{"formula": "4H-SiC", "sg": "P63mc", "case": "B on C's site next to Mg on Si's site, on the hexagonal site of C and the hexagonal site of Si, net spin 0 μB at charge +3 and 1 μB at charge +2, in a metastable form at charge +2", "xc": "HSE06 + one-dimensional multiphonon theory", "remark": "it has rearranged away from the named sites; the same atoms are lower as another defect; one charge is never the lowest (negative U); from an extrapolated curve; other routes probably dominate; such values missed their lab check badly, and real capture can be far faster", "direct MPE electron capture cross section at room temperature (initial charge +3) [cm²]": 2.8e-20, "direct MPE electron capture cross section at 150 K (initial charge +3) [cm²]": 1.6e-20, "direct MPE electron capture cross section at 450 K (initial charge +3) [cm²]": 9e-20, "direct multiphonon electron capture coefficient at room temperature for the defect in charge state +3 [cm³/s]": 5.4e-13, "activation energy of the electron capture cross-section near 300 K, charge state +3 [eV]": 0.05}
{"formula": "hydroxylated monoclinic HfO2(-111) surface (2.3 terminal OH/nm², 2.3 bridging OH/nm²)", "case": "surface Hf atom (bonded to 6 O; 2.1 Å below the adsorbate-free surface's top heavy atom) beside reacted Ta(NtBu)(NEt2)3 (turned into C16H40N4Ta (with H from the slab, on O)), coverage 0.57 × 10¹⁴ cm⁻²", "xc": "r²SCAN ΔSCF on r²SCAN+rVV10 geometries", "remark": "its lab check passed, but had no case like this; other products may be lower; less sure, as electrons probably drifted into a level that the hole pulls down; less sure for a transition metal in a compound", "XPS chemical shift of Hf 4f7/2 from the substrate component [eV]": 0.11, "Hf 4f7/2 XPS shift due to final-state effects, measured from the substrate's own peak [eV]": -0.04}
{"formula": "wet-etch step in which HF and H3O⁺ cleave the Si-O bond of Si(CH2CH2CF3)(OH)2-OSiH3, a cluster representing a low-κ film or a silane monolayer, in aqueous solution", "case": "3 additional explicit water molecules, 1 M preassociated etchant, associative pathway", "xc": "PBE0-D3(BJ)/SMD//B3LYP-D4", "remark": "this method missed its lab check", "free energy of activation ΔG_act (25 °C, max. rise from reactants or any prior minimum) [kJ mol⁻¹]": 75.3, "lg(k/s⁻¹) per bond from Eyring theory at 25 °C and c(preassociated etchant) = 1 mol/L": -0.4}
{"formula": "F-covered AlN(0001) (3 F per 4 topmost Al)", "case": "surface Al atom (bonded to 3 N, and to S of the adsorbate; 1.7 Å below the adsorbate-free surface's top heavy atom) beside intact adsorbed H2S, coverage 1.00 × 10¹⁴ cm⁻²", "xc": "HSE06 ΔSCF on r²SCAN+rVV10 geometries", "remark": "its lab check passed, but had no case like this; the slab has an unscreened polarization field; the slab's own field lowers the top's lines by roughly 0.55 eV against the substrate's; its calibration, in a metal, may not carry over; a bond of the surface opens", "Al 2p3/2 binding energy (referenced to the vacuum level of the adsorbate-free surface, calibrated to one measured line) [eV]": 80.21}
{"formula": "gaseous RuO(CH3CH(CH3)O)F3", "xc": "ωB97X-D3(BJ)", "molecular dipole moment [D]": 4.13}
{"formula": "the gas-phase dissociative electron attachment e⁻ + YCl2(NEt2) → YCl(NEt2)⁻ (rearranged) + Cl", "xc": "CCSD(T)//ωB97X-D3(BJ)", "remark": "not checked against measurements", "0 K thermochemical threshold energy [eV]": 4.20}
{"formula": "CHNH2(ads) → CHNH(ads) + H(ads) on Al/Cu-terminated η2-CuAl(001) in the b < c < a axis setting", "xc": "RPBE//rev-vdW-DF2", "forward activation barrier from the adsorbed reactant [eV]": 1.00}
{"formula": "wurtzite GaN", "sg": "P6_3mc", "case": "complex formed by a silicon substitutional on gallium and a calcium substitutional on gallium, global-minimum configuration found for each charge state", "xc": "hybrid DFT (HSE06)", "remark": "not checked against measurements", "Ω_rel at q = 0 [Å3]": 5.2, "biaxial strain coefficient of the formation energy, (001) plane, tensile strain positive, charge state q = 0 [meV/%]": -153, "strain sensitivity of the defect formation energy under [100] uniaxial tensile stress, signed minimum over orientations (q = 0) [meV/%]": -79, "maximum ∂E_form/∂ε over orientations, uniaxial tension along [100] with lateral relaxation, charge state 0 [meV/%]": -39}
{"formula": "boundary diffusion of Ga in hcp Ru along the (11-21)[1-100] symmetric tilt boundary", "xc": "DFT (r2SCAN)", "remark": "this method missed its lab check", "energy of Ga in the substitutional position above its ground-state configuration there [eV]": 0.00, "energy of the Ga–vacancy complex on Ru sites above the most stable Ga configuration there [eV]": 1.69}
{"formula": "reaction Cu(P(CH3)3)(acac)* → Cu(CH3C(O)CHC(CH2)O)(P(CH3)3)* + H* on Al-terminated θ-CuAl2(001) precovered with 21.9 Cu per nm²", "case": "1.83 nm² cell, acac: acetylacetonate", "xc": "harmonic transition-state theory on optB88-vdW//rev-vdW-DF2", "remark": "the same calculation in rev-vdW-DF2 missed its lab check on clean surfaces' barriers; the surface itself rearranges; counts from the reactant's rearranged layer; the top may be too high, as its layer is in a higher form than the reactant's; the layer is metastable; may be too fast, as any rise to the separated fragments isn't counted", "log₁₀ of the surface reaction probability per collision from the gas phase at 300 °C": 0.0}
{"formula": "a-In-Zn-O (cation ratio In:Zn = 1:5)", "case": "O atom (bonded to 2 In and 2 Zn; 3.27 Å from the defect) at an O vacancy holding one H (charge +1; as H on metal; the missing O was bonded to 1 In and 3 Zn; nearest metals Zn at 2.0 Å, Zn at 2.2 Å, In at 2.6 Å, Zn at 2.7 Å and Zn at 3.2 Å)", "xc": "DFT (r2SCAN)", "remark": "not checked against measurements; a learned potential made the glass; without the cell's charged background, about 0.2 eV higher per unit of positive charge; with the core hole its sign may differ", "O 1s binding energy shift in the initial-state approximation, relative to the O mean in the pristine film [eV]": 0.06, "initial-state O 1s core-level shift (CLS) from the same atom's binding energy in the pristine structure [eV]": 0.29}
{"formula": "reaction SiH2Cl2* → SiH2Cl* + Cl* on Si-terminated PtSi(011) (axes b < a < c) precovered with 3.8 CH3 per nm²", "case": "simulation cell of 1.58 nm² in the surface plane", "xc": "optB88-vdW//rev-vdW-DF2", "remark": "not checked against measurements", "ΔE_rxn (species adsorbed separately) [eV]": -1.35}